Q: What does r²SCAN+rVV10 give for amorphous B0.62N0.29C0.09 (3.236 g/cc) (remark: a learned potential made the glass; the glass is under strong stress)?
A: The harmonic heat capacity (100 K) is 0.0744 J/(g K), the harmonic heat capacity (150 K) is 0.217 J/(g K), the harmonic heat capacity (200 K) is 0.404 J/(g K), the harmonic heat capacity (250 K) is 0.605 J/(g K), the harmonic heat capacity (300 K) is 0.798 J/(g K) and the harmonic heat capacity (400 K) is 1.13 J/(g K).

Q: What does r²SCAN give for amorphous Si40Ge7Te53 (remark: a learned potential made the glass)?
A: The static dielectric constant is 11.583.